First-principles data

bare Ta(110), surface Ta atom (bonded to 10 Ta, and to O of the adsorbate; 0.1 Å above the adsorbate-free surface's top heavy atom; one of 7 alike) beside reacted RuO4 (split into ORu (on Ta) and 3 × O (on Ta)), coverage 0.81 per nm² by RPBE ΔSCF on r2SCAN+rVV10 geometries (remark: its lab check passed, but had no case like this; other products may be lower) → binding energy of the Ta 4f7/2 photoemission line (zero at the Fermi level, calibrated using one measured line) 22.25 eV, tantalum 4f7/2 core-electron binding energy shift (ΔCEBE) from the same level in the substrate 0.68 eV
clean, distorted cubic TaN(100) surface, surface Ta atom (bonded to 4 N, and to P of the adsorbate; 0.7 Å below the adsorbate-free surface's top heavy atom; one of 2 alike) beside reacted PCl3 (split into P (on N and Ta) and 3 × Cl (on Ta)), surface concentration Γ = 0.65 nm⁻² by PBEsol ΔSCF on r2SCAN+rVV10 geometries (remark: its lab check passed, but had no case like this; the thin slab distorts; the surface is metastable, as it has a lower form; the slab is probably too thin, so it may be 0.4 eV off; its calibration, in a metal, may not carry over; other products may be lower) → binding energy of the Ta 4f7/2 photoemission line (zero at the Fermi level, calibrated using one measured line) 23.31 eV
amorphous Ta2O5 surface with OH at an areal density of 4.7 nm⁻², Ta atom (in C6H19N3OTa; bonded to 3 N and O, and to 2 O of the surface) of the adsorbed product of the step O-Ta(NMe2)4* + H2O → O-Ta(NMe2)3(OH)* + HNMe2 (earlier: Ta(NMe2)5 binds at O-H and loses NMe2 as HNMe2), surface concentration Γ = 0.79 nm⁻² by PBEsol ΔSCF on r2SCAN+rVV10 geometries (remark: its lab check passed, but had no case like this; one small patch, and a learned potential made the glass; the surface is metastable, as it has a lower form; its calibration, in a metal, may not carry over; the product may have lower forms; less sure for a transition metal in a compound) → EB(Ta 4f7/2) (adsorbate-free surface E_vac = 0, calibrated to one experimental line) 29.26 eV
bare Ge(100) p(2×2) surface with tilted dimers, Ta atom (in C8H24N4Ta; bonded to 4 N, and to Ge of the surface) of reacted Ta(NMe2)5 (split into C8H24N4Ta (on Ge) and C2H6N (on Ge)), surface concentration Γ = 0.78 nm⁻² by r2SCAN ΔSCF on r2SCAN+rVV10 geometries (remark: its lab check passed, but had no case like this; its calibration, in a metal, may not carry over; other products may be lower; less sure, as electrons probably drifted into a level that the hole pulls down; less sure for a transition metal in a compound) → EB(Ta 4f7/2) (adsorbate-free surface E_vac = 0, calibrated to one experimental line) 29.40 eV
bare W(110) slab, Ta atom (bonded to 5 Cl, and to 3 W of the surface) of intact adsorbed TaCl5, surface concentration Γ = 0.88 nm⁻² by RPBE ΔSCF on r2SCAN+rVV10 geometries (remark: its lab check passed, but had no case like this; partly dissociated, with a bond stretched by over 18%; its calibration, in a metal, may not carry over; at best metastable, as a reacted form is lower; less sure for a transition metal in a compound) → binding energy of the Ta 4f7/2 photoemission line (zero at the Fermi level, calibrated using one measured line) 23.66 eV